Calculated properties

compound  symmetry  system  lab value  method  theoretical band gap [eV]
C3HClTe3  P21/c  -  -  DSH  1.87
GeP2O6F2  P-3, No. 147  -  -  HSE06+D3(BJ)  7.32
InGa4N4Sb  Cm, No. 8  -  -  HSE06  0.00
Co5Pt4  I4/mmm, No. 139  -  -  PBEsol  0.00
Ca2BiI  P3m1, No. 156  -  -  AM05  1.54
BaSrCo4P8  P4/mmm, No. 123  under biaxial strain of +2% in the (001) plane  -  optB86b-vdW  0.00
tetragonal BiOBr  P4/nmm  -4.5% biaxial strain in the (001) plane  unstrained BiOBr (P4/nmm): band gap 2.75 eV (indirect)  PBEsol+D3(BJ)  2.61
LuPt5As  P4/mmm  -  -  LAK  0.00
C6I6  P2_1/c, No. 14  under biaxial strain of -0.75% in the (001) plane  -  TPSSh  1.89
Ba3Be3As2PH3  R3  +1.6% biaxial strain in the (10-10) plane  -  r2SCAN  1.75
Li2MgGe  F-43m, No. 216  at the lattice parameters of Li2MgSi  -  HSE06  0.40
Zr3PdNiCuAl3  P-6, No. 174  -  -  TM  0.00
BeCu2GeS4  Ama2, No. 40  -  -  HSE06  1.69
SiO2  P1, No. 1  +2% uniaxial deformation along [100]  unstrained SiO2 (amorphous, fused silica): band gap 9.0 eV (298 K)  B3LYP  7.78
PdNi7Si8  Cm  +2% biaxial strain in the (010) plane  -  rSCAN  0.00
C6H10O3  P3_2, No. 145  at 4 GPa  -  GW (G0W0 from HSE06)  8.29
Al2Sn2O7  C2/c, No. 15  -  -  PBEsol+D3  2.11
Ca3Ga3Si2TaO14  P321  -  -  HSE06  5.85
Sr2GeS3  C2/c, No. 15  -  -  HSE03  2.93
Ti6ZnGa  Pm-3, No. 200  under biaxial strain of +4.5% in the (001) plane  -  SOGGA  0.00
Sc4C3  I-43d, No. 220  -  -  PBEsol  0.18
Mg2TiO4  Imma  at 16 GPa  -  PBEsol  3.45
TiGeSeTe3  Cmc2_1, No. 36  at the lattice parameters of ZrGeSeTe3  -  r2SCAN+D3(BJ)  0.49
Ga3AlPAs3  Pmm2  +3% uniaxial strain along [100], other dimensions held  -  r2SCANh  1.74